Calculated properties

[DFT-PBEsol] ordered Ge0.5Si2.5C (R3m): density of states within about 0.2 eV of the Fermi level = 0.240 states/eV per atom
[MACE-MPA-0 (machine-learned potential)] ScVGe4 (110) (F222), 6.6 Å slab: surface energy = 1.12 J/m²